First-principles data

Within r2SCAN molecular dynamics, the recoil ejection of Hf from the surface of amorphous HfO$_{2}$ slab, bare before O was replaced by 2 Br at 2.5 per nm² (kick along the outward normal to the Hf atom, which has 3 Hf-O and 4 Hf-Br bonds to the surface and lies 1.62 Å below the highest atom, 1.19 nm² cell at 0 K, one trajectory after a recoil of 12.24 eV, the departing fragment being the kicked atoms with any ligands that hung on them, less any that have broken away) (remark: may be off, as the trajectory didn't conserve energy well; a learned potential made the glass) is found to have a rise of the departing fragment at 15.48 fs of 0.54 Å, a rise of the departing fragment at 32.93 fs of 1.06 Å, a rise of the departing fragment at 53.93 fs of 1.52 Å, a rise of the departing fragment at 86.93 fs of 2.01 Å, a rise of the departing fragment at 143.93 fs of 2.50 Å and a rise of the departing fragment at 275.92 fs of 3.03 Å.
The recoil ejection of Zn from the surface of rearranged form of amorphous InGaZnO4 with OH, then modified (OH replaced by Cl: 3.4 per nm²) (kick along the outward normal to the Zn atom, which has 3 Zn-O and 1 Zn-Cl bonds to the surface and lies 1.79 Å below the highest atom, 1.16 nm² cell at 0 K, one trajectory after a recoil of 14.59 eV, the departing fragment being the kicked atoms with any ligands that hung on them, less any that have broken away) was studied in r2SCAN molecular dynamics (remark: a learned potential made the glass), where its rise of the departing fragment at 8.22 fs equals 0.53 Å, its rise of the departing fragment at 16.91 fs equals 1.07 Å, its rise of the departing fragment at 24.41 fs equals 1.51 Å, its rise of the departing fragment at 33.41 fs equals 2.00 Å, its rise of the departing fragment at 43.91 fs equals 2.54 Å and its rise of the departing fragment at 54.41 fs equals 3.03 Å.